With hybrid DFT (HSE06), we obtain for F₇Mo₂Na in Fm3̄m a volume of 13.5 Å^3/atom.

Calculations on ordered SrSe₀.₂₅S₀.₇₅ in C2/m with r2SCAN+rVV10 yield a net magnetic moment μ of 0.00 Bohr magnetons per atom.

Calculations on MnMo₂O₄ in Cmcm with r2SCAN+U yield a calculated band gap of 2.47 eV.

Calculations on CsAcRu2O7 in P4/mmm with DFT (r2SCAN) yield a maximum local magnetic moment of 1.18 Bohr magnetons, a μ0M of 0.00 T and an energy gain of the FM state over the most stable alternative spin configuration of -48 meV per magnetic atom.

Calculations on Fe₂O₆W in I4/mmm with DFT-PBE yield a density ρ of 2.41 g/cm^3, a formation energy with respect to competing phases of 30 meV per atom and a cohesive energy (E_coh) of 5.75 eV per atom.

Calculations on Hg2TeBr6 in P1 with r2SCAN+rVV10 yield a density ρ of 5.76 g/cm^3, a formation energy with respect to competing phases of 71 meV per atom and a cohesive energy (E_coh) of 1.84 eV per atom.

With r2SCAN+rVV10, we obtain for LiSmSe2 in P-3m1 a volume of 24.2 Å^3/atom.

With r2SCAN+U, we obtain for Zn3NiO4 in Pm-3m a density ρ of 6.89 g/cm^3 and a formation energy with respect to competing phases of 80 meV per atom.

Calculations on CrO₄Os in Pnc2 with DFT (r2SCAN) yield a density ρ of 8.30 g/cm^3 and a cohesive energy (E_coh) of 5.49 eV per atom.

Calculations on BaBiClO₂ in Cmcm with r2SCAN+rVV10 yield a volume of 21.5 Å^3/atom.

With r2SCAN+D4, we obtain for hypochlorous acid in P4₁ a volume of 19.6 Å^3/atom.

Calculations on CuFe₂KSe₄ in P2/c with DFT (r2SCAN) yield a density ρ of 4.10 g/cm^3 and a cohesive energy (E_coh) of 3.68 eV per atom.

Calculations on Co₃Rh₂Y in P6/mmm with DFT-PBE yield a density ρ of 8.53 g/cm^3, a formation energy with respect to competing phases of 196 meV per atom, a cohesive energy (E_coh) of 5.29 eV per atom and a total DOS at the Fermi energy of 1.43 per eV per atom.

Calculations on Al₂Li₂MoRe in P4/nmm with DFT (r2SCAN) yield a bulk modulus of 54 GPa.

With DFT (r2SCAN), we obtain for Al₄NiSc₃Si in P6̄ a volume of 17.0 Å^3/atom.

With r2SCAN with spin-orbit coupling in second variation, we obtain for L21 GaIr₂Mn an orbital magnetic moment of the most magnetic atom (r2SCAN) of 0.054 Bohr magnetons.